Compound  Space group  Case  Method  Remark  Result
Mg2PdBi  P4/mmm  -  PET-OMat-S (machine-learned potential)  doubtful: it relaxed to a cell whose proportions differ from the given one's by over 8%  E_f -0.39 eV per atom
(11-20) CuSiY surface  No. 187  film thickness 4.1 Å  TM  doubtful: it includes the strain energy of another functional's geometry  γ_surf 1.80 J/m²
MgAgAs-type AuSnTm  -  -  GGA-PBEsol  -  electronic DOS in a window of about ±0.2 eV centered on the Fermi energy 3.284 states/eV per atom; ⟨vF⟩ 0.763 10⁵ m/s; spin polarisation of the electronic states near the Fermi level -87.74 %; largest local magnetic moment (spin contribution) 1.442 μB
BiMg6Sn5  No. 12  substitutional Zn impurity at the Sn site (site 3 of 3), sublattice concentration 1/10  r²SCAN  -  a 9.702 angstrom; unit-cell edge length b 14.17 angstrom; unit cell dimension c 4.679 angstrom; mean dopant–neighbour distance over the 12 closest atoms 3.154 angstrom; ΔV/V (per-atom volumes) -2.110 %
HfGeO4  P21212  neutral O interstitial, 24-atom cell  M08-HX  -  calculated largest Eg near the Fermi energy 8.702 eV; calculated energy of the lowest unoccupied state relative to the highest occupied state 8.702 eV
As2CdLa2O2Zn  No. 115  neutral La vacancy, 32-atom supercell, elemental reference states  MACE-MPA-0+D3(BJ) (machine-learned potential)  -  formation energy 7.99 eV
BaGa2Pt2  -  film with its surfaces parallel to the (100) planes, approximately 9 Å thick, with Sn on the outermost Ga sites  r²SCAN  -  electronic DOS in a window of about ±0.2 eV centered on the Fermi energy 0.563 states/eV per atom
Pt2S3  C2/m  P substituting for S (site 3 of 3), 1 in 18  HSE06+D3(BJ)  -  electronic DOS in a window of about ±0.4 eV centered on the Fermi energy 0.169 states/eV per atom
(010) GeO8TiZr2 surface  No. 44  film thickness 9.9 Å  LDA+U  doubtful: it includes the strain energy of another functional's geometry  γ_surf 1.15 J/m²
fluorite-type NiSi2  -  substitutional Mo impurity at the Ni site, sublattice concentration 1/16  r²SCAN  -  substitution energy 1.43 eV
Cd2S3SeZn2  No. 38  substitutional Hg impurity at the Zn site, sublattice concentration 1/8  r²SCAN  -  a 4.020 angstrom; unit-cell edge length b 8.092 angstrom; unit cell dimension c 11.57 angstrom; mean dopant–neighbour distance over the 4 closest atoms 2.581 angstrom; ΔV/V (per-atom volumes) 1.728 %
Al2C3N3Ti8  No. 156  -  HSE  -  electronic DOS in a window of about ±0.4 eV centered on the Fermi energy 0.327 states/eV per atom
YAP (AlO3Y)  -  substitutional Cr impurity at the Al site, sublattice concentration 1/8  HSE  -  a 5.354 angstrom; unit-cell edge length b 7.382 angstrom; unit cell dimension c 5.176 angstrom; mean dopant–neighbour distance over the 6 closest atoms 1.965 angstrom; ΔV/V (per-atom volumes) 0.993 %
Fe5Co3Pt8  Pm  neutral Pt vacancy (site 6 of 8), 32-atom cell  HSEsol  -  electronic DOS in a window of about ±0.4 eV centered on the Fermi energy 0.326 states/eV per atom; spin polarisation of the electronic states near the Fermi level -31.84 %; M_tot per cell 52.01 μB; largest local magnetic moment (spin contribution) 3.560 μB
Zn2VO4  Imma  Au substituting for Zn (4-fold site), 1 in 8  optB88-vdW+U  -  M_tot per cell 3.001 μB; largest local magnetic moment (spin contribution) 0.908 μB
Mg6Sr2Zn3  No. 189  -  HSE  doubtful: it includes the strain energy of another functional's geometry  E_f -0.05 eV per atom
AlBi2Ga  No. 122  -  r²SCAN  -  a 6.358 angstrom; unit cell dimension c 12.72 angstrom; mass per unit volume 6.648 g/cm3; mean distance to the closest neighbouring atom 2.752 angstrom; minimum nearest-neighbour distance 2.750 angstrom
(110) BiSc3Te2 surface  No. 139  film thickness 5.8 Å  r2SCAN+D3(BJ)-ATM  -  γ_surf 0.45 J/m²
(110) FeMoV2 surface  No. 225  film thickness 4.1 Å  r²SCAN  -  γ_surf 2.92 J/m²
(010) FeNb8 surface  No. 69  film thickness 4.8 Å  r²SCAN  -  mean distance to the closest neighbouring atom 2.558 angstrom; vertical distance between the film's topmost and bottommost nuclei 3.043 angstrom; minimum nearest-neighbour distance 2.449 angstrom
AgCuNiSn  No. 11  neutral Sn vacancy, supercell size: 32 atoms  DFT-LDA  -  electronic DOS in a window of about ±0.4 eV centered on the Fermi energy 0.464 states/eV per atom
Hg2Mg2S3Se  No. 6  -  GGA-PBEsol  -  polycrystalline transverse sound velocity 1.756 km/s; θD^el 202.1 K
Mn5Si  No. 189  neutral Si antisite on the Mn site (next to 10 Mn and 2 Si), supercell size: 36 atoms  DFT-LDA  -  electronic DOS in a window of about ±0.4 eV centered on the Fermi energy 1.071 states/eV per atom
IrCoNi2Al4  I4mm  neutral Al-on-Ir antisite, 32-atom cell, from the pure elements  mBEEF  doubtful: it includes the strain energy of another functional's geometry  formation energy 2.46 eV